Compound & Space group & Functional & Calculated energy band gap [eV] \\
\hline
hexagonal AuAgCs$_2$Te$_2$ & P$\bar{6}$m2 & DFT-HSE06 & 0.00 \\
triclinic C$_{23}$H$_{25}$NO$_4$ & P$\bar{1}$ & HISS & 2.84 \\
monoclinic WTa$_2$ZrC$_4$ & C2/m & DFT-HSE06 & 0.00 \\
monoclinic Zn$_2$Si$_2$P$_3$Sb & C2 & DFT-HSE06 & 1.58 \\